First-principles data

DFT (PBE) gives Ge2HfSiN4O2 in P1 (+2% strain along the [010] axis, no transverse cell relaxation) a mean nearest-neighbour (NN) spacing of 1.775 Å, a shortest Ge–neighbor distance in the first coordination shell of 1.797 Å and a maximum distance from Ge to its first-shell neighbors of 1.901 Å.
DFT (PBE) gives a two-dimensional (2D) nanosheet of WSeTe a mean nearest-neighbour (NN) spacing of 2.660 Å, a distance between the outermost atomic planes of 4.241 Å, a length of lattice vector a of 3.407 Å, a unit-cell parameter b of 6.027 Å and an average of the 8 shortest interatomic distances from the W site of 2.733 Å.
DFT (PBE) gives the tungsten chromium antimonide WCrSb2 in P-6m2 (constrained to the WMoSb2 lattice) a mean nearest-neighbour (NN) spacing of 2.743 Å and an average of the 6 shortest interatomic distances from the Cr site of 2.739 Å.
DFT (PBE) predicts that TiAu intermetallic in Pm-3m (constrained to the TiPd lattice) has a mean nearest-neighbour (NN) spacing of 2.749 Å and an average of the 8 shortest interatomic distances from the Au site of 2.749 Å.
DFT (PBEsol) gives the aluminum telluride Al7Te10 in R32 ((10-10)-plane biaxial strain: +1%, cell clamped out of plane) a mean nearest-neighbour (NN) spacing of 2.613 Å, a shortest Al–neighbor distance in the first coordination shell of 2.566 Å and a maximum distance from Al to its first-shell neighbors of 2.687 Å.
DFT (PBE) predicts that ordered Ba0.5Sr0.5TiO3 in P4/mmm (constrained to the BaSrHf2O6 lattice) has a mean nearest-neighbour (NN) spacing of 2.239 Å and an average of the 6 shortest interatomic distances from the Ti site of 2.085 Å.
DFT (PBE) gives vanadium-gallium (V3Ga) in Pm-3n (constrained to the Nb3Ga lattice) a mean nearest-neighbour (NN) spacing of 2.666 Å and an average of the 14 shortest interatomic distances from the V site of 3.010 Å.
r2SCAN meta-GGA predicts that the tin cadmium selenide SnCdSe2 in R-3m (constrained to the SnZnSe2 lattice) has a mean nearest-neighbour (NN) spacing of 2.810 Å and an average of the 6 shortest interatomic distances from the Cd site of 2.780 Å.